Computed values

| Compound | Symmetry | System | Theory | Remark | Result |
|---|---|---|---|---|---|
| tetragonal (P42/nmc) Hf0.5Zr0.5O2 co-doped with 6.25 at.% Sr and 6.25 at.% W (cation basis) | - | stress-free, Hf14Zr14Sr2W2O64 SQS supercell, one configuration | HSE | the same calculation in r2SCAN+rVV10 missed its lab check; the tetragonal cell is distorted, and is tetragonal only on average; functionals disagree widely | mean static relative permittivity at constant strain 51.3; smallest principal component of the clamped static dielectric tensor 20.2; intermediate principal clamped static permittivity ε^S 44.8; greatest principal value of the static relative permittivity tensor at zero strain change 88.8 |
| MgCl2 on PtS2 in antiparallel AbC CbA stacking | - | sites labeled bottom to top, uppercase for anions and lowercase for cations, strained to the same lattice parameter | DFT-LDA | not checked against measurements | relative stacking energy (AbC AcB set to zero) 46.02 meV per unit cell; distance from the top atomic plane of the lower layer to the bottom atomic plane of the upper layer 3.610 Å; potential step (top vacuum minus bottom vacuum) 74.3 mV |
| amorphous-phase In2O3 | - | In atom (bonded to 5 O; 2.58 Å from the defect) at interstitial H (charge -1; as a hydroxyl; nearest metals In at 2.5 Å, In at 2.6 Å, In at 2.6 Å, In at 2.7 Å and In at 3.0 Å) | LAK on r2SCAN geometries | such values missed their lab check, which had only other elements; a learned potential made the glass; it may ionize in a larger cell; metals trap two of the electrons, and in HSE06 such forms are almost never as stable as charge +1; includes a lasting rearrangement of the glass | QCC C_Q for In-115 191 MHz |
| layered hexagonal (held flat) AlN with Be on 4.17% of the cation sites and Ge on 4.17% of the cation sites | - | stress-free, one quasi-random Al44Be2Ge2N48 cell | r2SCAN+rVV10 | not checked against measurements | a 3.271 Å; cell length c 4.168 Å |
| Al3Sc | Pm-3m | L12 structure, in biaxial tension in (100), equal strains in the plane, free along its normal | r²SCAN | past the first instability in r2SCAN | lowest phonon frequency at 10% biaxial strain (small-supercell wavevectors, translational modes excluded, negative if imaginary) 0.76 THz |
| 3C-carborundum | - | Mn(Si), 3C polytype, charge -2, spin 5/2, about Td symmetry, nucleus: Mn with 4 C at 2.06 Å, part of the defect and with the most spin | DD-PBE0 on HSE06 geometries | not checked against measurements | manganese-55 quadrupolar coupling constant 0.00 MHz |
| amorphous InGaO_x (In/Ga = 1/1) | - | In atom (with a share of the trapped electrons; neighbours O at 2.04, 2.17, 2.22 and 2.44 Å; nearest metal Ga at 2.79 Å; 1.78 Å from the defect) at an O vacancy with one H 4.3 Å away (charge -1; as H on metal; the missing O was bonded to 1 In and 2 Ga; the metals nearest to the vacant site are Ga at 1.6 Å, Ga at 1.7 Å, In at 1.8 Å, Ga at 2.7 Å and Ga at 4.2 Å) | r²SCAN | a learned potential made the glass; metals trap two of the electrons, and in HSE06 such forms are almost never as stable as charge +1 | s-electron gain inside the atomic sphere vs. the same atom with no defect 0.12 |
| diffusion of the pair of substitutional S and a vacancy on Al sites along the Σ5 (310)[001] symmetric tilt grain boundary in θ-CuAl2 | - | - | r²SCAN | not checked against measurements | segregation energy relative to the same defect in bulk CuAl2 (negative = favourable) -1.62 eV |
| amorphous InGaO_x (In/Ga = 1/5) | - | O atom (bonded to 2 In and 1 Ga; 2.55 Å from the defect) at an O vacancy holding one H (charge +1; as H on metal; the missing O was bonded to 1 In and 2 Ga; nearest metals Ga at 1.7 Å, In at 2.1 Å, Ga at 2.3 Å, Ga at 3.2 Å and Ga at 3.4 Å) | LAK on r2SCAN geometries | such values missed their lab check; a learned potential made the glass | ¹⁷O C_Q 3.56 MHz |
| amorphous phase of In-Ga-Zn-O with 1:1:2 cation stoichiometry | - | Ga atom (bonded to 4 O at 1.81 to 1.88 Å), defect-free, melt-quenched sample 7 | r²SCAN | such values missed their lab check; a learned potential made the glass | ⁷¹Ga quadrupolar coupling constant C_Q -7.7 MHz; asymmetry parameter of the nuclear quadrupole interaction 0.07 |
| amorphous In-Ga-Zn oxide (In:Ga:Zn = 3:2:1) | - | O atom (bonded to 1 In and 2 Ga; 3.23 Å from the defect) at an O vacancy with one H 2.8 Å away (charge -1; as H on metal; the missing O was bonded to 4 In; the metals nearest to the vacant site are In at 1.7 Å, In at 2.0 Å, In at 2.2 Å, In at 2.4 Å and Ga at 3.4 Å) | r²SCAN | such values missed their lab check; a learned potential made the glass; it may ionize in a larger cell; metals trap two of the electrons, and in HSE06 such forms are almost never as stable as charge +1 | ¹⁷O C_Q 4.08 MHz; asymmetry parameter of the nuclear quadrupole interaction 0.59 |
| disilicon dinitride oxide | - | primary knock-on silicon atom, sinoite-type, a > b > c, 3 N + 1 O coordinated site, 200 atoms, T = 0 K, recoil ~3° off a bond line and tilted toward that bonded atom, 3° off the closest bond, 97° to the c axis, passing 0.1 Å from the O atom 1.6 Å ahead, one run with a 32.6 eV recoil | r2SCAN molecular dynamics | - | minimum O–Si distance reached in the cell 1.12 Å; Si–Si distance of closest approach in the simulation cell 2.27 Å |